Computed values

orthorhombic CoPt (space group Pmma, No. 51) by PBEsol => ρ (I ∥ a) at 300 K 5.5 micro-ohm cm, resistivity ρ$_{b}$ at T = 300 K 5.4 micro-ohm cm, ρ (I ∥ c) at 300 K 5.0 micro-ohm cm [measured: CoPt (P4/mmm): resistivity = 28 μΩ cm (298 K, commercial permanent-magnet alloy, 76.7 wt% Pt); CoPt (ordered face-centred tetragonal, P4/mmm): resistivity = 27 μΩ cm (slowly cooled, 23 wt% Co, approximate value)]
orthorhombic TbNiGe$_{3}$ (space group Cmmm, No. 65) by r²SCAN => ρ (I ∥ a) at 300 K 20 micro-ohm cm, resistivity ρ$_{b}$ at T = 300 K 86 micro-ohm cm, ρ (I ∥ c) at 300 K 24 micro-ohm cm
Ba2PdPtIn4 (space group Amm2) by r²SCAN => ρ (I ∥ a) at 300 K 27 micro-ohm cm, resistivity ρ$_{b}$ at T = 300 K 30 micro-ohm cm, ρ (I ∥ c) at 300 K 36 micro-ohm cm
orthorhombic Sr$_{2}$AlSi$_{3}$ (space group Imm2, No. 44) by r²SCAN => ρ (I ∥ a) at 300 K 25 micro-ohm cm, resistivity ρ$_{b}$ at T = 300 K 46 micro-ohm cm, ρ (I ∥ c) at 300 K 56 micro-ohm cm